Compound, Case, Method, Remark, Attacked-Hf Bader charge [e], Partial charge (Bader) on the leaving O [e]
non-crystalline HfO2, "reaction Hf-O + NH3 → Hf-NH2 + H-O of one molecule with one Hf-O bond, before exposure to the molecule, at a single typical 2.25 Å bond, target Hf 6-fold coordinated by O, leaving O 3-fold by Hf at 106° and 140° to the bond", r2SCAN+rVV10, a learned potential made the glass, 2.63, -1.28
non-crystalline Hf2Si2O5N2, "reaction Hf-O + H2O → Hf-OH + H-O of one molecule with one Hf-O bond, at one 1.89 Å bond picked as typical, with the attacked Hf bonded to 3 O and 2 N, and the leaving O to 1 Si and 1 Hf at an angle of 157° to the bond, before the molecule comes", r2SCAN+rVV10, a learned potential made the glass, 2.54, -1.45